DFT results

compound  system  method  remark  a<sub>iso</sub>(¹¹B) [MHz]  A<sub>dip</sub>(¹¹B) (A∥ = A<sub>iso</sub> + 2A_dip) [MHz]
zinc-blende BN  Zn on B's site, charge +1, spin 1, about C3v symmetry, nucleus: B with 4 N at 1.56 to 1.57 Å, 2.78 Å from the atom with the most spin, mean of 6 alike  HSE06 hybrid DFT  in a test radical the isotropic part was over 25% off the all-electron value  -1.81  0.24